Calculated properties

At the ωB97M-V//ωB97X-D3(BJ) level, the gas-phase dissociation SnMe(vinyl)⁺ → Sn(vinyl)⁺ + CH3 (remark: not checked against measurements) shows a dissociation energy at 0 K of 1.39 eV.
At the ωB97M-V//ωB97X-D3(BJ) level, loss of OH from gas-phase WCl5(OH)⁺ to form WCl5⁺ (remark: not checked against measurements) shows a dissociation energy at 0 K of 1.61 eV.
At the ωB97M-V//ωB97X-D3(BJ) level, the gas-phase dissociation Mo(NtBu)F2⁺ → Mo(NtBu)F⁺ + F (remark: not checked against measurements) shows a dissociation energy at 0 K of 4.90 eV.
According to ωB97M-V//ωB97X-D3(BJ), the gas-phase dissociation AlMe2(nPr)⁻ → AlMe(nPr) + CH3⁻ (remark: not checked against measurements; the ion is at best metastable) has a dissociation energy at 0 K of 3.46 eV.
According to ωB97M-V//ωB97X-D3(BJ), the gas-phase dissociation GaEtCl⁺ → GaCl⁺ + C2H5 (remark: not checked against measurements) has a dissociation energy at 0 K of 3.71 eV.
According to ωB97M-V//ωB97X-D3(BJ), formation of the H⁺ fragment ion from gaseous GeH2(CF3)⁺ by neutral loss of GeH(CF3) (remark: not checked against measurements) has a dissociation energy at 0 K of 7.34 eV.
At the ωB97M-V//ωB97X-D3(BJ) level, the gas-phase dissociation Sn(NMe2)4⁺ → Sn(NMe2)3 + NMe2⁺ (remark: not checked against measurements; a ground state's spin is unsure; the ion is taken intact, though it has a lower isomer) shows a dissociation energy at 0 K of 4.18 eV.
At the ωB97M-V//ωB97X-D3(BJ) level, the gas-phase dissociation SiPh⁻ → Si⁻ + Ph (remark: not checked against measurements) shows a dissociation energy at 0 K of 3.42 eV.
At the ωB97M-V//ωB97X-D3(BJ) level, the splitting of a free, rearranged CClBrI2⁺ ion into neutral CClI2 and a singly charged bromine cation (remark: not checked against measurements) shows a dissociation energy at 0 K of 4.68 eV.
According to ωB97M-V//ωB97X-D3(BJ), the gas-phase dissociation Hf(NMe2)3(NEtMe)⁺ → Hf(NMe2)2(NEtMe)⁺ + NMe2 (remark: not checked against measurements) has a dissociation energy at 0 K of 2.46 eV.
According to ωB97M-V//ωB97X-D3(BJ), the gas-phase dissociation IrH(CO)3⁻ → Ir(CO)3⁻ + H (remark: not checked against measurements) has a dissociation energy at 0 K of 2.29 eV.
At the ωB97M-V//ωB97X-D3(BJ) level, the gas-phase dissociation InMeF(dmp)⁺ → InF(dmp) + CH3⁺ (dmp: 3-dimethylaminopropyl) (remark: not checked against measurements) shows a dissociation energy at 0 K of 4.82 eV.
At the ωB97M-V//ωB97X-D3(BJ) level, the dissociation of gaseous ZrH3(SH)⁻ into ZrH3⁻ and SH (remark: not checked against measurements; a ground state's spin is unsure) shows a dissociation energy at 0 K of 4.50 eV.
According to ωB97M-V//ωB97X-D3(BJ), the gas-phase dissociation SiMe2F(NHSiMe3)⁺ → SiMe2F + NHSiMe3⁺ (rearranged) (remark: not checked against measurements) has a dissociation energy at 0 K of 2.22 eV.
At the ωB97M-V//ωB97X-D3(BJ) level, the gas-phase dissociation SiH2(NMe2)⁺ → SiH2⁺ + NMe2 (remark: not checked against measurements) shows a dissociation energy at 0 K of 5.71 eV.
According to ωB97M-V//ωB97X-D3(BJ), the gas-phase dissociation SnFBr2⁻ → SnFBr + Br⁻ (remark: not checked against measurements) has a dissociation energy at 0 K of 2.03 eV.
At the ωB97M-V//ωB97X-D3(BJ) level, the dissociation of gaseous W(OH)2⁻ into W(OH)⁻ and OH (remark: not checked against measurements) shows a dissociation energy at 0 K of 4.97 eV.
According to ωB97M-V//ωB97X-D3(BJ), the gas-phase dissociation RuO2H2⁺ (rearranged) → RuO2H⁺ (rearranged) + H (remark: not checked against measurements; unsure, as CCSD(T) disagrees) has a dissociation energy at 0 K of 1.44 eV.
At the ωB97M-V//ωB97X-D3(BJ) level, the gas-phase dissociation BiF2⁻ → BiF⁻ + F (remark: not checked against measurements; a ground state's spin is unsure) shows a dissociation energy at 0 K of 4.10 eV.
At the ωB97M-V//ωB97X-D3(BJ) level, the gas-phase dissociation W(iPr)F5⁻ → W(iPr)F4⁻ + F (remark: not checked against measurements) shows a dissociation energy at 0 K of 5.10 eV.
At the ωB97M-V//ωB97X-D3(BJ) level, formation of the Cl⁺ fragment ion from gaseous HfCl3(NH2)⁺ by neutral loss of HfCl2(NH2) (remark: not checked against measurements) shows a dissociation energy at 0 K of 8.42 eV.
At the ωB97M-V//ωB97X-D3(BJ) level, the gas-phase dissociation SiH2F⁺ → SiHF + H⁺ (remark: not checked against measurements) shows a dissociation energy at 0 K of 7.82 eV.
According to ωB97M-V//ωB97X-D3(BJ), gas-phase Br atom loss from NiBr⁺ to form Ni⁺ (remark: not checked against measurements; includes a large, rough spin-orbit shift; a ground state's spin is unsure) has a dissociation energy at 0 K of 1.94 eV.
At the ωB97M-V//ωB97X-D3(BJ) level, the gas-phase dissociation IrCp(CO)2⁻ → Ir(CO)2⁻ + Cp (remark: not checked against measurements; far from the other functionals) shows a dissociation energy at 0 K of 2.47 eV.